Compound; Space group; Case; Method; Remark; Result
tetragonal PdPb2; I4/mcm; point defect Ag_Pd, substitution level 1/8; rSCAN; doubtful: it includes the strain energy of another functional's geometry; substitutional energy 0.75 eV
monoclinic BiS2(001); C2/m; 13.2-Å-thick slab; GGA-PBEsol; -; "nearest-neighbor distance averaged over all atoms 2.426 Å; z_max − z_min of the slab's atomic positions 11.90 Å; closest atom–atom distance 2.075 Å"
ScInGaN3; P3m1; neutral Ga interstitial, 24-atom cell; GGA-PBE; -; theoretical gap between the highest occupied and lowest unoccupied levels 0.000 eV
orthorhombic PdSi(001); Pmmn; 10.0-Å-thick slab; r2SCAN+rVV10; doubtful: it includes the strain energy of another functional's geometry; surface energy σ 1.37 J m-2
Sn5SiGe6; P3m1; neutral Ge vacancy (site 4 of 6), 36-atom cell, from the pure elements; GGA-PBEsol; -; formation enthalpy 1.09 eV
rhombohedral Ga2O3(11-20); R-3; 7.6-Å-thick slab; RPBE; -; ionization energy 7.55 eV
Ca2AgZn; Amm2; (010) surface, 6.1 Å film; GGA-PBE; -; work function 2.33 eV
monoclinic TaSnSe4; P2/m; -; PBE+D3(BJ); -; electronic DOS in a window of about ±0.4 eV centered on the Fermi energy 0.358 states/eV per atom
epsilon-Ag3Sn(100); Pmmn; 4.8-Å-thick slab; r²SCAN; doubtful: it includes the strain energy of another functional's geometry; surface energy σ 0.65 J m-2
orthorhombic MgZr2O5(001); Cmcm; 15.6-Å-thick slab; HSE06@PBE; -; ionization energy 6.61 eV
InGa4Sb5; Cm; -; BLYP; doubtful: it includes the strain energy of another functional's geometry; heat of formation -0.15 eV per atom
AlSb; I-4m2; neutral Al vacancy, under +1.6% of biaxial strain in the (001) plane, 54-atom cell; GGA-PBE; doubtful: the moment doesn't fit the electron count, so bands are partly filled on this k-mesh; "net spin magnetization integrated over the cell 0.748 μ_B; largest on-site spin moment 0.051 μ_B"
tetragonal In3GaTe4; I422; -; r²SCAN; -; "m_h* (harmonic average over directions) 0.354 m0; highest zone-center phonon frequency of the computed cell 187.8 1/cm"
trigonal Ti3CN2(10-10); P-3m1; 5.2-Å-thick slab; GGA-PBE; -; surface energy σ 2.96 J m-2
RuNiGe2; P21; (001) surface, 14.2 Å film; PET-OMat-S (machine-learned potential); -; surface energy σ 1.65 J m-2
CdSb; Pbca; (010) surface, 12.4 Å film; r²SCAN; -; "nearest-neighbor distance averaged over all atoms 2.807 Å; z_max − z_min of the slab's atomic positions 10.26 Å; closest atom–atom distance 2.774 Å"